Formula & Space group & Method & Bulk modulus B [GPa] \\
\hline
Cr2TeO6 & P42/mnm & r²SCAN+U & 222 \\
CdMn3Ti2O8 & No. 20 & r²SCAN+U & 154 \\